Crystal  Space group  Case  Method  Remark  Result
TaPd₅  Cmmm, #65  +1.6% biaxial strain in the (010) plane  r2SCAN  -  longest Ta bond length in the first coordination shell 2.843 angstrom; strain component in the direction normal to (010) -1.885 %
ordered Sn₀.₇₅Ge₀.₂₅  Fm3̄m, #225  -  r2SCAN  -  calculated density 7.169 g cm⁻³; mean nearest-neighbor separation 3.183 angstrom; unit cell dimension a 7.351 angstrom; average distance from the Sn site to its 8 nearest neighbors 3.183 angstrom
CdGeN₂ (cadmium germanium nitride)  I4̄m2, #119  -  rev-vdW-DF2  -  lowest optical-branch frequency at the BZ center (negative for an imaginary mode) -62.25 cm-1
SnSi₂Ge₃  Cm, #8  -  GFN1-xTB (tight binding)  -  Debye temperature (elastic) 318.6 K
SrZn2Bi2  P-3m1  -  HSE12s  without LO-TO splitting  ω_max(Γ) 146 cm-1
ordered Rb₀.₅Na₀.₅GeH₃  Pm, #6  -  PBEsol  -  transverse wave speed c_T in a polycrystalline solid 1.589 km/s; Debye temperature (elastic) 207.3 K
TiSiC₂  P3m1, #156  at 6 GPa  PET-OMAD-S (machine-learned potential)  -  cell volume per atom 11 Å^3/atom
RhNiCu₂  Fm3̄m, #225  -  PET-OMat-S (machine-learned potential)  -  cell volume per atom 12 Å^3/atom
TaTiSi  P6̄2m, #189  -  HISS  -  cell volume per atom 15 Å^3/atom
GeSi3  Pmma  -1% uniaxial strain along [100]  GFN1-xTB (tight binding)  -  calculated energy gap 0.3 eV
PtCd₃  C2/m, #12  -  PBEsol  -  heat of formation -0.2 eV atom⁻¹
SrAlSn₃  I4mm, #107  -  HSE06  -  density of electronic states g(E) within roughly 0.2 eV on either side of the Fermi level 0.323 states/eV per atom
Cu₄TiTe₂S₂  Fmm2, #42  -  HISS  -  B_0 51 GPa
NbVPd₈  Cmmm, #65  -  HSE06  -  heat of formation -0.3 eV atom⁻¹
Na₂BaSiSe₄  I4̄2m, #121  -  PBEsol  -  C44 11.50 GPa
2H-AuAlO₂  P6₃/mmc, #194  -  r2SCAN  -  cell volume per atom 11 Å^3/atom
Na₃In₃Se₂S₄  C2/m, #12  -  PBEsol  -  B_0 47 GPa
K₂TlIn₃Br₆  C2, #5  -  r2SCAN  -  average high-frequency dielectric constant 4.204; directionally averaged long-wavelength refractive index 2.050
PtGeSi  Imm2  -  HSE06  -  cell volume per atom 16 Å^3/atom
YGaO₂S  P4mm, #99  -  TM  -  calculated energy gap 2.2 eV
Nb2Se3  P21/m  -  PBEsol  -  heat of formation -0.9 eV atom⁻¹
ScPd₂Zn₂  P3̄m1, #164  -  LDA  -  heat of formation -0.5 eV atom⁻¹
Rh₄Sn₃Pb₅  P4̄3m, #215  -1.2% uniaxial strain along [110]  rMS-RPBEl  -  strain energy per atom 0.183 meV per atom; longitudinal stress in uniaxial tension (+) or compression (−) -0.304 GPa
ordered W₀.₂₅Mo₀.₇₅Se₂  P6̄m2, #187  -  r2SCAN+D3(BJ)  -  heat of formation -0.7 eV atom⁻¹